DFT results

1. Cl segregated to a substitutional site at the Σ5 (310)[001] STGB in fcc Cu, one Cl atom per 0.20 nm² of GB area, tension normal to the GB at 0 K, lateral lattice parameters fixed, 40-site bicrystal, minimum width 3.6 Å, GB spacing 12 Å: RPBE (remark: not checked against measurements; a rearranged structure's, as its atoms slid first; usually a few % past an instability) ideal tensile strength (ITS, max. normal stress) 5.9 GPa
2. Ru (P63/mmc, No. 194), ordered alloy with Ir substituting for 1 of 16 Ru atoms, electrically neutral P-6m2 cell of Ru15Ir, tensile test along [0001], fully relaxed apart from the imposed strain: PBEsol (remark: not checked against measurements; earlier instabilities weren't tested; the pure host has one before its peak) tensile σ_ideal (first true-stress peak) 46.6 GPa, engineering strain at the peak of the tensile stress–strain curve 11.5 %, change in ideal tensile strength relative to the pure host -2.3 %